WC predicts that the LiFeP (1 0 0) surface (space group P4/nmm) (slab thickness = 9.1 Å) (remark: doubtful) has a vacuum work function of 4.3 eV.
DFT-LDA gives molybdenum substituting for niobium (Mo_Nb) in NbWS₃Se (space group P3m1) (substitution level 1/4) (remark: doubtful: it includes the strain energy of another functional's geometry) a substitutional energy of 0.4 eV.